{"compound": "beta-Si3N4", "system": "C substituting for Si neighboring Ge substituting for Si, charge -1, spin 1/2, about C1 symmetry, nucleus: Si with 4 N at 1.73 to 1.75 Å, 2.71 Å from the atom with the most spin", "method": "PBEsol on HSE06 geometries", "∫(ρ↑ − ρ↓) dV over the atom's Voronoi cell [electrons]": 0.017}
{"compound": "2H-AlN", "system": "Pt substituting for Al, M_tot = 2 μ_B at q = -1, M_tot = 1 μ_B at q = -2", "method": "r2SCAN", "remark": "such values missed their lab check", "relaxation energy in charge state -1, from the equilibrium geometry of charge state -2 [eV]": 0.86, "Huang–Rhys factor for lattice relaxation after the charge-state change -2 → -1, evaluated in charge state -1": 40, "effective phonon frequency ħΩ for charge state -1 in the -1/-2 configuration coordinate diagram [meV]": 17, "relaxation energy in charge state -2, from the equilibrium geometry of charge state -1 [eV]": 0.77, "Huang–Rhys factor for lattice relaxation after the charge-state change -1 → -2, evaluated in charge state -2": 33, "effective phonon frequency ħΩ for charge state -2 in the -1/-2 configuration coordinate diagram [meV]": 18}
{"compound": "vapor-phase conversion of SnHCl3 and AlH3 into SnH2Cl2 and AlH2Cl by exchange of ligands", "method": "ωB97X-D3(BJ)", "internuclear separation of the reacting Sn–Cl bond in the first reactant [angstrom]": 2.29, "Sn–Cl Mayer bond order in the first reactant (reacting bond)": 1.01, "Hirshfeld charge of Sn in the first reactant [e]": 0.55, "bond distance d(Al–H) (reactant 2, reacting bond) [angstrom]": 1.59, "Al–H Mayer bond order in the second reactant (reacting bond)": 0.95, "q(Al) (Hirshfeld, second reactant) [e]": 0.49}
{"compound": "orthorhombic HfO2(100)/amorphous SiO2 stack", "system": "Si atom (bonded to 4 O at 1.60 to 1.67 Å; 2.3 Å from the defect's centre; 1.7 Å into the amorphous SiO2 from the interface) at interstitial H (charge +1; 1.4 Å into the amorphous SiO2 from the interface) in a stack", "method": "r2SCAN ΔSCF on HSE06 geometries", "remark": "atoms' shifts narrowly missed their lab check; one small model of the interface; the frozen core made Si's shifts 12% too large in test molecules", "Si 2p binding energy shift relative to the average inside the defect-free amorphous SiO2 [eV]": 0.50}
{"compound": "a bilayer of α-In2Se3-type In2Te3 (fourfold side up) on α-In2Se3-type In2Te3 (fourfold side down) midway between AbBcA BaCcB and AbBcA CbAaC stacking", "system": "sites lettered from the bottom, anions in capitals", "method": "rev-vdW-DF2", "remark": "not checked against measurements; a layer's own planes slip at some shifts, so it may keep its form only by symmetry; sensitive to the choice of valence shells", "vdW gap d_vdW (atomic plane to atomic plane) [angstrom]": 3.156}
{"compound": "the gas-phase ligand exchange ReF6 + SiH3N(CH3)2 → Re(N(CH3)2)F5 + SiH3F", "method": "PBE0-D3(BJ) on a saddle from the learned potential OrbMol-v2", "remark": "not checked against measurements; DFT didn't confirm this saddle; strong spin-orbit coupling is left out", "electronic energy of the doublet transition state relative to the separated reactants [kJ mol⁻¹]": -11.5}
{"compound": "wurtzite GaN", "space_group": "P63mc", "system": "S on N's site next to a vacancy of Ga, charge -1, C1 but nearly Cs symmetry, local vibrational mode: the 2nd highest of 4, in a phonon gap", "method": "r2SCAN", "proportion of the vibrational mode's kinetic energy localised on the sulfur of the defect": 0.32, "largest single-atom fractional contribution to the kinetic energy of the mode among 3 nearby nitrogen atoms": 0.13, "fractional contribution of a nearby nitrogen atom to the kinetic energy of the mode (2nd highest of 3 such contributions)": 0.09, "fractional contribution to the mode kinetic energy from a Ga neighbour 2.24 Å away from the S of the defect": 0.08, "normalised kinetic energy distribution (KED) weight of the N atom contributing 3rd most to the mode out of 3 nearby": 0.04, "fractional contribution to the mode kinetic energy from a Ga neighbour 2.26 Å away from the S of the defect": 0.02}
{"compound": "bare rutile TiO2(110)", "system": "reaction Ti(Me2amd)2* + H(Me2amd)(g) → Ti(Me2amd)3* + H* (on O) (Me2amd = N,N'-dimethylacetamidinate) at a top Ti atom (originally bonded to 5 O), 1.15 nm² cell", "method": "ωB97M-V//r2SCAN+rVV10", "remark": "not checked against measurements; a state may be metastable; crowded by its periodic images; sensitive to the slab's thickness", "reaction energy of the ligand uptake step [eV]": 0.60}
{"compound": "TiAl3", "space_group": "I4/mmm, No. 139", "system": "I at a vacancy trap on the Ti sublattice, I coordination: 3 Ti + 9 Al, one Al shifted from Al site to Ti site, includes vacancy creation, I source: HI (H2 evolved), reference for removed Ti: pure element", "method": "r2SCAN+rVV10 on rescaled r2SCAN geometries", "remark": "not checked against measurements", "energy of solution ΔE_sol (ZPE not included) [eV]": 4.53, "impurity solution energy after r2SCAN zero-point correction [eV]": 4.55}
{"compound": "InP", "space_group": "F-43m, No. 216", "system": "Ge_P at the In core of the 30° Shockley partial dislocation, Burgers vector 1/6⟨112⟩, line along ⟨110⟩, glide plane (111), core structure: glide set, with its core atoms paired along the line, one defect per 16.7 Å of line", "method": "HSE06 on r2SCAN geometries", "remark": "the same calculation in r2SCAN missed its lab check in Si; includes the potential of a charged line, which depends on the cell", "dislocation binding energy for a Fermi level 0.83 eV above the valence band maximum, positive if attractive [eV]": 0.70, "dislocation binding energy for a Fermi level 1.33 eV above the valence band maximum, positive if attractive [eV]": 0.20}
{"compound": "aqueous [Bi(C10H12N2O8)(H2O)2]⁻", "system": "dodecahedral, singlet, ligand bound by 2 amine N and 4 carboxyl O; ligand, in any protonation state: ethylenediaminetetraacetate", "method": "B3LYP-D4/C-PCM with 12 explicit outer waters", "average bond distance between Bi and the carboxyl O of the ligand [angstrom]": 2.434, "mean bismuth–amine nitrogen bond length [angstrom]": 2.598, "mean bismuth–oxygen distance for inner-sphere water ligands [angstrom]": 2.700, "number of H-bonds donated to outer-shell waters": 4, "number of solute–outer water hydrogen bonds with the solute as acceptor": 10}
{"compound": "reaction Ru(Me-amd)2(CO)2* → Ru(Me-amd)2(CO)* + CO* on Ru(0001) precovered with 1.3 Me-amd per nm²", "system": "1.59 nm² cell, Me-amd: N,N'-dimethylacetamidinate", "method": "rev-vdW-DF2", "remark": "this method missed its lab check on clean surfaces' barriers; the search may have missed a lower arrangement of the layer; the clean surface was searched harder than the layer", "change in apparent activation energy relative to the clean surface, both measured from the gas phase [eV]": 0.43}
{"compound": "clean Pt(111)", "system": "ordered monolayer of the phosphonic acid C11H25O4P (R-PO(OH)2 → RPO3H* + ½ H2, R = 11-hydroxyundecyl), packing density 4.28 molecules/nm², 2 per supercell", "method": "rev-vdW-DF2", "remark": "this kind of calculation missed its lab check", "film thickness from the topmost atom of the uncoated substrate to the topmost atom of the monolayer, ignoring hydrogen [angstrom]": 16.0}
{"compound": "reactant complex of the gas-phase ligand exchange AlH(CH3CH(CH3)O)(CH3) + BH3 → AlH2(CH3CH(CH3)O) + BH2CH3", "system": "total electron spin 0", "method": "ωB97X-D3(BJ)", "Al-C bond length (bond that breaks during the reaction) [angstrom]": 1.93, "aluminum-carbon bond order from Mayer analysis for the bond that the reaction breaks": 1.16, "B-H bond length (bond that breaks during the reaction) [angstrom]": 1.28, "boron-hydrogen bond order from Mayer analysis for the bond that the reaction breaks": 0.55, "d(Al–H) for the bond formed by the reaction [angstrom]": 1.77, "Mayer bond order for the aluminum–hydrogen bond established in the course of the reaction": 0.40}
{"compound": "CHOH* on Mo(110) at an acac precoverage of 2.3 nm⁻²", "system": "1.75 nm² cell, acac: acetylacetonate", "method": "RPBE//rev-vdW-DF2", "remark": "the same calculation in rev-vdW-DF2 missed its lab check on clean surfaces; the layer has a lower arrangement that the search missed", "E_form (ref. CH4(g), H2O(g), H2(g)) [eV]": 2.03}
{"compound": "otherwise hydrogen-terminated Ge(110) surface", "system": "band of the bend of GeH bonded to three Ge (4 modes per cell) at the reacting site after the step B2H6(g) → BH3* + BH3(g) (at two bonded surface atoms (bare Ge and bare Ge)), slab model with a cell area of 1.4 nm²", "method": "r2SCAN+rVV10", "remark": "the product may have lower forms", "ω_harm (intensity-weighted mean) [cm⁻¹]": 578, "harmonic freq. (deuterated, H → D) [cm⁻¹]": 414}